Calculated properties

compound & method & interface energy [J/m²] \\
\hline
WSi2 deposited on Si(111) & r2SCAN & 1.73 \\
RhSi on Si(111) & r2SCAN & 0.982 \\